Within rev-vdW-DF2, the band of the Si-Si stretch of SiH2 bonded to two Si (mixed with the motion of the slab's own bonds; the higher in wavenumber of 2 such; one mode per cell) at the reacting site after the step SiH2(g) → SiH2* (at the two atoms of one dimer (bare Si and bare Si)) on silicon (001) (clean, 2x1 reconstruction) (slab model with a cell area of 2.4 nm²) (remark: not checked against measurements; the product may have lower forms) is found to have a per-cell infrared absorption intensity for light polarized normal to the surface of 0.1 km/mol.
The band of the O-H stretch of weakly hydrogen-bonded OH bonded to Si (2 modes per cell) at the reacting site after the step O-H* + Si(nPr)Cl3 → O-Si(nPr)Cl2* + HCl on low-cristobalite SiO₂(101) (single-silanol coverage: 4.9 nm⁻²) (slab model with a cell area of 1.6 nm²) was studied in PBEsol (remark: not checked against measurements; the product may have lower forms), where its per-cell infrared absorption intensity for light polarized normal to the surface equals 220 km/mol.